HfC (Fm-3m), interstitial Ru; r2SCAN (remark: not checked against measurements); dissolution energy of Ru, referenced to bulk Ru 8.67 eV
P_Si–H complex near the Si(001)/HfO<sub>2</sub> interface, 0.4 Å into the Si from interface 1, the upper (001) face of Si against HfO2; HSE06 (remark: one site in one model; the passivant doesn't stay bonded at the defect); total spin magnetization in charge state +1 1 μ_B; largest atomic Hirshfeld spin population, on P, charge state +1 0.14 μ_B
amorphous Si<sub>3</sub>N<sub>4</sub> surface carrying 4.3 × 10¹⁴ NH<sub>2</sub>/cm² and 4.3 × 10¹⁴ NH/cm², band of the antisymmetric N-H stretch of hydrogen-bonded NH2 bonded to Si (one mode per cell) at the reacting site before the step N-H* + Hf(NMe2)4 → N-Hf(NMe2)3* + HNMe2, 1.2 nm² cell; rev-vdW-DF2 (remark: one small patch, and a learned potential made the glass); average length of the bonds undergoing the stretching vibration 1.017 angstrom
a-InGaZnO (In:Ga:Zn = 2:1:2), In atom (bonded to 5 O; 3.19 Å from the defect) at an O vacancy (charge +2; the missing O was bonded to 2 In, 1 Ga and 1 Zn; nearest metals Ga at 2.1 Å, Zn at 2.4 Å, In at 2.4 Å, In at 2.7 Å and Ga at 3.0 Å); LAK on r2SCAN geometries (remark: such values missed their lab check, which had only other elements; a learned potential made the glass; includes a lasting rearrangement of the glass; the sign means little, as η is near 1); ¹¹⁵In C_Q 174 MHz